DFT results

self-consistent phonons (a learned potential corrected by PBEsol, on DFT's structure as the potential relaxed it when warm) predicts that the barium tin telluride BaSn₄Te₅ [#87] (temperature: 300) has a lowest static phonon frequency in the superlattice at room temperature (SCPH, PBEsol-corrected potential) of 18 cm^-1, a static frequency of the softest cell-doubling phonon at room temperature (SCPH, PBEsol-corrected potential) of 20 cm^-1, a lowest optical phonon frequency at Γ in the static limit at room temperature from SCPH with a PBEsol-corrected interatomic potential of 26 cm^-1, a static frequency ω of the lowest-lying q = 0 optical phonon (if a polar mode) at room temperature by SCPH on a PBEsol-corrected potential of 26 cm^-1, an anharmonicity metric σA (SCPH, T = 300 K, relaxed with an MLFF corrected to the PBEsol level) of 0.40 and a V(300 K) from SCPH with a PBEsol-corrected MLIP of 34.04 Å³ per atom.
self-consistent phonons (a learned potential corrected by PBEsol, on DFT's structure as the potential relaxed it when warm) predicts that the calcium silver iodide CaAgI₃ [#167] (temperature: 300) has a lowest static phonon frequency in the superlattice at room temperature (SCPH, PBEsol-corrected potential) of -8 cm^-1, a static frequency of the softest cell-doubling phonon at room temperature (SCPH, PBEsol-corrected potential) of -4 cm^-1, a lowest optical phonon frequency at Γ in the static limit at room temperature from SCPH with a PBEsol-corrected interatomic potential of -8 cm^-1, an anharmonicity metric σA (SCPH, T = 300 K, relaxed with an MLFF corrected to the PBEsol level) of 0.48, a V(300 K) from SCPH with a PBEsol-corrected MLIP of 37.35 Å³ per atom and a phonon free energy Fph (300 K, SCPH, PBEsol-corrected machine-learning force field) of -92.2 meV/atom.
self-consistent phonons (a learned potential corrected by PBEsol, on DFT's structure as the potential relaxed it when warm) predicts that the Li-Al compound LiAl₇ [#225] (temperature: 300) has a lowest static phonon frequency in the superlattice at room temperature (SCPH, PBEsol-corrected potential) of 73 cm^-1, a static frequency of the softest cell-doubling phonon at room temperature (SCPH, PBEsol-corrected potential) of 107 cm^-1, a lowest optical phonon frequency at Γ in the static limit at room temperature from SCPH with a PBEsol-corrected interatomic potential of 135 cm^-1, an anharmonicity score σ^A with nuclear quantum effects at room temperature from SCPH using an ML potential corrected to PBEsol of 0.26, a V(300 K) from SCPH with a PBEsol-corrected MLIP of 16.49 Å³ per atom and a phonon free energy Fph (300 K, SCPH, PBEsol-corrected machine-learning force field) of 5.3 meV/atom.
self-consistent phonons (a learned potential corrected by PBEsol, on DFT's structure as the potential relaxed it when warm) predicts that Ti4NbC4N [R-3m] (temperature: 300) has a lowest static phonon frequency in the superlattice at room temperature (SCPH, PBEsol-corrected potential) of 65 cm^-1, a static frequency of the softest cell-doubling phonon at room temperature (SCPH, PBEsol-corrected potential) of 65 cm^-1, a lowest optical phonon frequency at Γ in the static limit at room temperature from SCPH with a PBEsol-corrected interatomic potential of 129 cm^-1, a 300 K anharmonicity metric σ computed by SCPH with a machine-learned force field corrected to PBEsol of 0.15, a V(300 K) from SCPH with a PBEsol-corrected MLIP of 10.12 Å³ per atom and a phonon free energy Fph (300 K, SCPH, PBEsol-corrected machine-learning force field) of 63.6 meV/atom.
self-consistent phonons (a learned potential corrected by PBEsol, on DFT's structure as the potential relaxed it when warm) predicts that the Li-Mg-In compound LiMg₄In [#38] (temperature: 300) has a lowest static phonon frequency in the superlattice at room temperature (SCPH, PBEsol-corrected potential) of 31 cm^-1, a static frequency of the softest cell-doubling phonon at room temperature (SCPH, PBEsol-corrected potential) of 52 cm^-1, a lowest optical phonon frequency at Γ in the static limit at room temperature from SCPH with a PBEsol-corrected interatomic potential of 108 cm^-1, a 300 K anharmonicity metric σ computed by SCPH with a machine-learned force field corrected to PBEsol of 0.29, a V(300 K) from SCPH with a PBEsol-corrected MLIP of 22.03 Å³ per atom and a phonon free energy Fph (300 K, SCPH, PBEsol-corrected machine-learning force field) of -20.3 meV/atom.
self-consistent phonons (a learned potential corrected by PBEsol, on DFT's structure as the potential relaxed it when warm) predicts that brannerite-type zinc metavanadate [#12] (temperature: 300) has a lowest static phonon frequency in the superlattice at room temperature (SCPH, PBEsol-corrected potential) of 26 cm^-1, a static frequency of the softest cell-doubling phonon at room temperature (SCPH, PBEsol-corrected potential) of 38 cm^-1, a lowest optical phonon frequency at Γ in the static limit at room temperature from SCPH with a PBEsol-corrected interatomic potential of 60 cm^-1, a static frequency ω of the lowest-lying q = 0 optical phonon (if a polar mode) at room temperature by SCPH on a PBEsol-corrected potential of 60 cm^-1, a 300 K anharmonicity metric σ computed by SCPH with a machine-learned force field corrected to PBEsol of 0.24 and a phonon free energy Fph (300 K, SCPH, PBEsol-corrected machine-learning force field) of 44.9 meV/atom.
self-consistent phonons (a learned potential corrected by PBEsol, on DFT's structure as the potential relaxed it when warm) predicts that TaO₂(ClO₂) [#4] (temperature: 300) has a lowest static phonon frequency in the superlattice at room temperature (SCPH, PBEsol-corrected potential) of 27 cm^-1, a static frequency of the softest cell-doubling phonon at room temperature (SCPH, PBEsol-corrected potential) of 27 cm^-1, a lowest optical phonon frequency at Γ in the static limit at room temperature from SCPH with a PBEsol-corrected interatomic potential of 38 cm^-1, a static frequency ω of the lowest-lying q = 0 optical phonon (if a polar mode) at room temperature by SCPH on a PBEsol-corrected potential of 38 cm^-1, a 300 K anharmonicity metric σ computed by SCPH with a machine-learned force field corrected to PBEsol of 0.29 and a V(300 K) from SCPH with a PBEsol-corrected MLIP of 14.78 Å³ per atom.
self-consistent phonons (a learned potential corrected by PBEsol, on DFT's structure as the potential relaxed it when warm) predicts that Cs₆OSe₂ [#225] (temperature: 300) has a lowest static phonon frequency in the superlattice at room temperature (SCPH, PBEsol-corrected potential) of -11 cm^-1, a static frequency of the softest cell-doubling phonon at room temperature (SCPH, PBEsol-corrected potential) of -9 cm^-1, a lowest optical phonon frequency at Γ in the static limit at room temperature from SCPH with a PBEsol-corrected interatomic potential of -11 cm^-1, an anharmonicity metric σA (SCPH, T = 300 K, relaxed with an MLFF corrected to the PBEsol level) of 0.41 and a V(300 K) from SCPH with a PBEsol-corrected MLIP of 38.31 Å³ per atom.